According to r2SCAN, tetragonal BaO2 has a decomposition energy per O2 released of 1.49 eV per molecule and a first-step weight loss due to O2 release of 9.4 %.
At the r2SCAN level, Ra3FeO5 in I4/mcm (remark: the crystal is unstable) shows a decomposition energy per O2 released of 4.80 eV per molecule.
At the r2SCAN level, NaBa2PuO6 in Fm-3m shows a decomposition energy per O2 released of 4.39 eV per molecule and a first-step weight loss due to O2 release of 3.3 %.
According to r2SCAN, NaRa2IO6 in R-3m (remark: the crystal is unstable) has a decomposition energy per O2 released of 3.09 eV per molecule.
At the r2SCAN level, Na2CaPbO4 in P2/c (remark: the crystal is unstable) shows a decomposition energy per O2 released of 3.27 eV per molecule.
At the r2SCAN level, Cs2Pb2O5 in C2/m (remark: the crystal is unstable) shows a decomposition energy per O2 released of -2.94 eV per molecule.
According to r2SCAN, RbKPbO3 in C2/c (remark: the crystal is unstable) has a decomposition energy per O2 released of 1.95 eV per molecule.
At the r2SCAN level, NaAg4GaO4 in C2221 (species: O2) shows a decomposition energy per O2 released of 0.66 eV per molecule and a first-step weight loss due to O2 release of 1.8 %.
According to r2SCAN, Li2BaPbO4 in C2/m (remark: the crystal is unstable) has a decomposition energy per O2 released of -2.45 eV per molecule.
According to r2SCAN, double perovskite Ba2LuRuO6 has a decomposition energy per O2 released of 5.41 eV per molecule and a first-step weight loss due to O2 release of 6.2 %.
According to r2SCAN, K5TlO4 in Pmmn (remark: the crystal is unstable) has a decomposition energy per O2 released of 3.91 eV per molecule.
At the r2SCAN+U level, Li2NiO3 in C2/m shows a decomposition energy per O2 released of 2.13 eV per molecule and a first-step weight loss due to O2 release of 13.3 %.
According to r2SCAN+U, Rb3MnO4 in P21/m has a decomposition energy per O2 released of 5.53 eV per molecule and a first-step weight loss due to O2 release of 4.3 %.
At the r2SCAN level, KTlO2 in R-3m shows a decomposition energy per O2 released of 2.74 eV per molecule and a first-step weight loss due to O2 release of 5.8 %.
At the r2SCAN level, RbO3 in P21 (species: O2, start: crystal) (remark: the crystal is unstable) shows a decomposition energy per O2 released of -0.31 eV per molecule.
According to r2SCAN, Ba2CrNbO6 in Fm-3m has a decomposition energy per O2 released of 9.29 eV per molecule and a first-step weight loss due to O2 release of 4.7 %.
At the r2SCAN level, NaIO3 in Pnma (species: O2) shows a decomposition energy per O2 released of 1.21 eV per molecule and a first-step weight loss due to O2 release of 24.3 %.
At the r2SCAN level, K2Na3TlO4 in P21/m shows a decomposition energy per O2 released of 4.04 eV per molecule and a first-step weight loss due to O2 release of 3.9 %.
At the r2SCAN level, CuAl2O4 in I41/amd (remark: the crystal is unstable) shows a decomposition energy per O2 released of 0.84 eV per molecule.
At the r2SCAN+U level, Fr3MnO4 in P21/m shows a decomposition energy per O2 released of 5.86 eV per molecule and a first-step weight loss due to O2 release of 2.0 %.